Simulation summary

Formula & Symmetry & System & Theory & Remark & Bader charge of the Re atom (defect charge -1) [e] \\
\hline
zinc-blende ZnS & F-43m, cubic & Re atom occupying a Zn lattice site & r2SCAN & this charge state isn't settled & 0.66 \\